Simulation summary

Formula, Space group, Case, Theory, Remark, Calculated widest gap near the Fermi level [eV], Calculated gap between filled and empty levels [eV], Net spin moment of the cell [μB], Largest spin moment on one atom [μB]
SrMn2F6, No. 12, "manganese-site zinc (Zn_Mn), 1 of 8 replaced", HSE, not the ground state, 4.442, 4.442, 35, 4.404